lanthanum chromium nitride (La2CrN4) (space group No. 62), (001) surface plane, La termination above 2 N, from the bulk band edges; DFT-r2SCAN; electron affinity 1.5 eV
beta-calcium tetraborate (100) surface, B termination above 2 O, from the bulk band edges; DFT-HSE06; electron affinity 0.5 eV
CsTbP4O12 (10-1) surface (space group No. 4), half a plane of O termination above 2 O, half a plane of O and TbP, from the bulk band edges; DFT-r2SCAN (remark: 4f levels left out); electron affinity 2.3 eV
Ba2Ca2BiSbS (112) surface (space group No. 107), half a plane of S termination above Sb, from the bulk band edges; DFT-HSE06; electron affinity 3.2 eV
ordered Cd0.5Zn0.5Te (10-12) surface (space group No. 156), half a plane of Te termination above Cd, from the bulk band edges; DFT-HSE06; electron affinity 4.2 eV
Cu2HgSiTe3Se (11-1) surface (space group No. 8), half a plane of Hg termination above Te, from the bulk band edges; DFT-HSE06; electron affinity 4.1 eV
barium aluminate (010) surface (space group No. 19), Ba2O2 termination above 2 Al, from the bulk band edges; DFT-r2SCAN; electron affinity 0.5 eV
ordered In0.25Al0.75As (110) surface (space group No. 215), InAlAs2 termination above As, from the bulk band edges; DFT-HSE06; electron affinity 3.4 eV
barium samarium platinum oxide (BaSm2PtO5) (space group No. 127), (100) surface plane, Sm termination above 2 O, from the bulk band edges; DFT-HSE06 (remark: 4f levels left out); electron affinity 0.3 eV
silver plumbite (31-2) surface (space group No. 15), half a plane of Ag termination above O, from the bulk band edges; DFT-HSE06; electron affinity 3.4 eV
strontium iron uranium oxide (Sr2FeUO6) (space group No. 14), (001) surface plane, half a plane of Sr2O2 termination above 2 O, from the bulk band edges; DFT-HSE06; electron affinity 1.0 eV
AgHg2BS4 (010) surface (space group No. 31), 2 S termination above 2 Hg, from the bulk band edges; DFT-HSE06; electron affinity 4.7 eV
rhombohedral copper scandium oxide (01-12) surface, O termination above CuSc, from the bulk band edges; DFT-r2SCAN; electron affinity 2.4 eV
CoPO3F·3H2O (11-1) surface (space group No. 2), 2 H termination above half a plane of O, half a plane of O and PO2FH2, from the bulk band edges; r2SCAN+U+rVV10; electron affinity 2.5 eV
Mg14CdZnO16 (space group Pmmm), (100) surface, ending in Mg8O8 over Mg6CdZnO8, from the bulk band edges; DFT-r2SCAN; electron affinity 0.9 eV
barium magnesium hydride (Ba2MgH6) (space group No. 164), (10-10) surface plane, BaH termination above 2 H, from the bulk band edges; DFT-r2SCAN; electron affinity -0.2 eV
Na2BeGeO4 (001) surface (space group No. 14), O termination above Be, from the bulk band edges; DFT-HSE06; electron affinity 1.5 eV
alluaudite-type Na3In2(PO4)3 (100) surface, O termination above O and Na3P, from the bulk band edges; DFT-r2SCAN; electron affinity 3.3 eV
BaIn2As2 (space group P2/m), (001) surface, ending in In over As, from the bulk band edges; DFT-HSE06; electron affinity 3.0 eV
K3AuSn4 intermetallic (space group No. 59), (010) surface plane, K termination above Sn, from the bulk band edges; DFT-HSE06 (remark: The ionisation energy lies outside the usual range, so it may be wrong); electron affinity 1.1 eV
C4H6O7Sr (001) surface (space group No. 4), H (out of HO) termination above half a plane of O, H, Sr, half a plane of O, O (out of HO) and O, from the bulk band edges; r2SCAN+rVV10; electron affinity 0.6 eV
germanium difluoride (211) surface (space group No. 62), half a plane of F termination above F, from the bulk band edges; DFT-HSE06; electron affinity 2.4 eV
Ag2SnGeS4 (space group Pmn21), (010) surface, ending in 2 S over 2 Ag, from the bulk band edges; DFT-HSE06; electron affinity 3.7 eV
C2H3CuN4S (101) surface (space group No. 14), H (out of NH) termination above H (out of NH), C (out of CHS), HS (out of CHS), N (out of NH), CuCN, N, N (out of NH) and NH, from the bulk band edges; DFT-HSE06; electron affinity 1.6 eV
Ag3NbSe2S2 (010) surface (space group No. 35), half a plane of Ag termination above S, from the bulk band edges; DFT-HSE06; electron affinity 2.9 eV
BeZnSi2As4 (space group I-4), (001) surface, ending in half a plane of As over BeSi, from the bulk band edges; DFT-HSE06; electron affinity 4.1 eV
manganese orthosilicate (100) surface (space group No. 62), Mn termination above 2 O, from the bulk band edges; DFT-HSE06; electron affinity 1.6 eV
RbCdZrF7 (space group Cmcm), (110) surface, ending in half a plane of Rb over F, from the bulk band edges; DFT-HSE06; electron affinity 2.0 eV
C9H10AgNO2 (space group P21), (012) surface, ending in H (out of CNH3) over H, C (out of CH2), C, 2 H, H (out of CH4), C, OH, ONH, half a plane of C, Ag2C2 (out of Ag2C3H2), C2O, CH, CNH2 (out of CNH3) and 2 H, from the bulk band edges; r2SCAN+rVV10; electron affinity 1.5 eV
strontium zirconium oxide (Sr3Zr2O7) (space group No. 139), (110) surface plane, half a plane of O termination above Sr3Zr2O3, from the bulk band edges; DFT-r2SCAN; electron affinity 2.1 eV
C10H8ClMnN3O2 (100) surface (space group No. 2), 2 H termination above H, from the bulk band edges; DFT-HSE06; electron affinity 2.2 eV
RbAgUS3 (space group Cmcm), (010) surface, ending in Rb over 2 S, from the bulk band edges; r2SCAN+rVV10; electron affinity 2.2 eV